Ni-doped Σ7 (321)[-111] symmetric tilt grain boundary in bcc Mo, energetically preferred site, 0.93 nm² of boundary area per solute atom
functional: r2SCAN
nearest Mo neighbor distance of the Ni solute: 2.46 Å
Bader charge of solute Ni: -0.65 e
site volume of the Ni solute from Voronoi tessellation: 14.5 Å3